Calculated properties

1. iron thioindate (101) surface (I4̄2m), film thickness 4.9 Å: PET-OMat-S (machine-learned potential) surface energy σ 0.3 J/m^2
2. CuPdBaSb₂ (100) surface (P4/nmm), film thickness 7.0 Å: DFT-LDA (remark: doubtful: it includes the strain energy of another functional's geometry) surface energy σ 0.9 J/m^2